{"formula": "surface-hydroxylated m-HfO2(-111) (2.3 OH_t and 2.3 OH_br per nm²)", "case": "C atom (in C4H13N2OZr; bonded to 3 H and N; one of 4 alike) of the adsorbed product of the step O-Zr(NMe2)3* + H2O → O-Zr(NMe2)2(OH)* + HNMe2 (earlier: Zr(NMe2)4 binds at O-H and loses NMe2 as HNMe2), surface coverage 0.76 nm⁻²", "xc": "r2SCAN ΔSCF on r2SCAN+rVV10 geometries", "remark": "not checked against measurements; the product may have lower forms", "C 1s chemical shift relative to C bonded to 3 H and N in gaseous tetrakis(dimethylamido)zirconium, averaged over 8 such atoms [eV]": -0.61, "initial-state part of the C 1s shift (relative to C bonded to 3 H and N in gaseous Zr(NMe2)4, a mean over 8 such atoms) [eV]": 0.59, "relaxation (final-state) contribution to the C 1s core-level shift relative to C bonded to 3 H and N in gaseous Zr[N(CH3)2]4, mean over 8 such atoms [eV]": -1.20}
{"formula": "α-cristobalite SiO2(101) slab with single (Q3) silanols at a coverage of 4.9 nm⁻²", "case": "C atom (in C2H6O2Sb; bonded to 3 H and C) of the adsorbed product of the step O-Sb(OEt)2* + H2O → O-Sb(OH)(OEt)* + EtOH (earlier: Sb(OEt)3 binds at O-H and loses OEt as EtOH), surface coverage 0.61 nm⁻²", "xc": "r2SCAN ΔSCF on r2SCAN+rVV10 geometries", "remark": "not checked against measurements; the product may have lower forms; less sure, as electrons probably drifted into a level that the hole pulls down", "core-level C 1s binding-energy shift (relative to C bonded to 3 H and C in gaseous Sb(OEt)3) [eV]": 0.14, "final-state (screening) part of the C 1s shift (relative to C bonded to 3 H and C in gaseous Sb(OEt)3) [eV]": -0.62}
{"formula": "amorphous Ta2O5 surface at a coverage of 4.7 OH per nm²", "case": "C atom (in C4H13N2OTi; bonded to 3 H and N; C-N 1.47 Å; one of 2 alike) of the adsorbed product of the step O-Ti(NMe2)3* + H2O → O-Ti(NMe2)2(OH)* + HNMe2 (earlier: Ti(NMe2)4 binds at O-H and loses NMe2 as HNMe2), surface coverage 0.79 nm⁻²", "xc": "PBEsol ΔSCF on r2SCAN+rVV10 geometries", "remark": "not checked against measurements; one small patch, and a learned potential made the glass; the surface is metastable, as it has a lower form; the product may have lower forms", "shift of the C 1s binding energy relative to C bonded to 3 H and N in gaseous Ti(NMe2)4, mean over 8 alike atoms [eV]": -1.29}
{"formula": "h-BN", "case": "(Al(B) + C(B)) complex, at the measured lattice, charge +1, atom: C with 3 N at 1.33 to 1.39 Å, part of the defect", "xc": "r2SCAN ΔSCF", "remark": "such values missed their lab check", "C 1s XPS chemical shift vs. C on the N site (q = -1) [eV]": 9.94, "C 1s BE shift due to initial-state effects, relative to the C-on-N defect at q = -1 [eV]": 9.85, "core-hole screening contribution to the C 1s binding-energy shift with respect to substitutional C_N with charge -1 [eV]": 0.09}